Simulation summary

A nanosheet of ordered GaSe0.25S0.75 [No. 12] (1 layer thick) was studied in rVV10, where its formation enthalpy equals -0.64 eV/atom.
Sn3S4Se2 [R3] was studied in rVV10, where its formation enthalpy equals -0.42 eV/atom.
Hf2FeNi6 [C2/m] was studied in DFT-PBEsol, where its formation enthalpy equals -0.43 eV/atom.
MgCu3O4 [No. 221] was studied in DFT-PBEsol, where its formation enthalpy equals -1.11 eV/atom.
Pt4S6TeSe [Cm] was studied in rev-vdW-DF2, where its formation enthalpy equals -0.43 eV/atom.
Within MACE-MPA-0 (machine-learned potential), Ca4Sn2S3O5 [No. 6] is found to have a formation enthalpy of -2.05 eV/atom.
ordered In0.2Ga0.8P0.2As0.8 [No. 44] was studied in DFT-r2SCAN, where its formation enthalpy equals -0.43 eV/atom.
ordered MnAl0.25Ga0.75Ge [No. 107] was studied in SOGGA, where its formation enthalpy equals -0.21 eV/atom.
A sheet of MgPt3O8 [R-3m] (1 layer) was studied in r2SCAN+D3(BJ), where its formation enthalpy equals -0.76 eV/atom.
A nanosheet of LaFAt2 [No. 160] (1 layer thick) was studied in r2SCAN+rVV10+SOC (remark: doubtful: it includes the strain energy of another functional's geometry), where its formation enthalpy equals -2.37 eV/atom.
Within r2SCAN+D3(BJ), VHfTaC3 [No. 107] is found to have a formation enthalpy of -0.75 eV/atom.
Within DFT-r2SCAN, Zr3Pd4As4 [No. 121] is found to have a formation enthalpy of -0.83 eV/atom.
Sc3AlAs4S16 [No. 82] was studied in r2SCAN+D3(BJ)-ATM, where its formation enthalpy equals -0.76 eV/atom.
Within DFT-r2SCAN, BeCd3Te4 [No. 121] is found to have a formation enthalpy of -0.52 eV/atom.
YRuSb2 [No. 129] was studied in DFT-PBEsol, where its formation enthalpy equals -0.67 eV/atom.
Within DFT-PBEsol, Hf3Ta4TiSi4 [Amm2] is found to have a formation enthalpy of -0.70 eV/atom.